{"formula": "Au2CsBr3", "sg": "Cmcm", "xc": "LAK", "calculated lowest direct bandgap [eV]": 1.873}
{"formula": "ZrN (zirconium(III) nitride)", "sg": "P63/mmc", "case": "+1% uniaxial deformation along [0001], cell otherwise fixed", "xc": "AM05", "remark": "doubtful", "average electron speed at the Fermi level [10⁵ m/s]": 4.728}
{"formula": "MoSiC2", "sg": "P-4m2", "xc": "RPBE", "remark": "doubtful: it includes the strain energy of another functional's geometry", "formation energy from the elements [eV atom⁻¹]": 0.39}
{"formula": "TiSnN2Cl2", "sg": "Pmm2", "xc": "PBE+D3(BJ)", "atomic volume [Å^3/atom]": 18.0}